DFT results

hybrid DFT (HSE06) gives cubic PtRu₃ (space group Pm3̄m) (remark: doubtful: it includes the strain energy of another functional's geometry) a ΔHf of 0.08 eV atom⁻¹.